DFT results

Task: estimate the DFT (PBEsol) result for MnB2 [#191] (-3% biaxial strain in the (0001) plane).
Answer: lattice constant a 2.898 Å, lattice constant c 2.961 Å, density 5.903 g/cm³, mean distance to the nearest neighbour 1.860 Å, shortest distance from Mn to its first shell of neighbours 2.234 Å and longest distance from Mn to its first shell of neighbours 2.234 Å
Experimentally, unstrained MnB2 (P6/mmm) has a density of 5.3 g/cm³. Experimentally, unstrained MnB2 (hexagonal, P6/mmm) has a = 3.009, c = 3.037 Å.

Task: estimate the DFT (PBEsol) result for PtCo3GeS2 [#166].
Answer: density of states within about 0.2 eV of the Fermi level 0.866 states/eV per atom, spin polarisation near the Fermi level -1.91 % and largest spin moment on one atom 0.741 μB

Q: What does PBEsol+D3 give for ordered Mg0.5Zn0.5Cl2 [#12] (+1.6% biaxial strain in the (100) plane)?
A: The electron effective mass is 0.40 electron masses.

Q: What does DFT (PBE) give for Ta3AlC2 MAX phase (+2% biaxial strain in the (0001) plane)?
A: The density of states within about 0.4 eV of the Fermi level is 0.268 states/eV per atom, the energy relative to the unstrained cell is 15.00 meV/atom and the mean in-plane stress, positive in tension is 8.111 GPa.